* uranium tungsten nitride (UWN$_{4}$) (space group No. 123), (001) in-plane biaxial strain of +0.5%: revTPSS D(E) averaged from about 0.2 eV below to about 0.2 eV above E$_{F}$ 0.406 states/eV per atom
* Ca6SiGeO2 (space group P4/mmm): BEEF-vdW shear modulus (VRH average) 48.99 GPa, isotropic Young's modulus in the Voigt–Reuss–Hill (VRH) scheme 113.9 GPa, elastic modulus C$_{11}$ 121.4 GPa, elastic modulus C$_{12}$ 23.66 GPa, elastic modulus C$_{13}$ 23.62 GPa, elastic modulus C$_{33}$ 121.1 GPa
* chromium cobalt telluride (CrCo$_{3}$Te$_{4}$) (space group No. 215): LDA calculated E$_{g}$ 0.00 eV
* C15 TaV$_{2}$ (space group No. 227): HSEsol D(E) averaged from about 0.2 eV below to about 0.2 eV above E$_{F}$ 1.230 states/eV per atom